Simulation summary

compound & space group & case & theory & surface energy σ [J/m2] \\
\hline
CoNi$_{3}$Ge$_{4}$ & No. 6 & (111) face & r2SCAN & 1.57 \\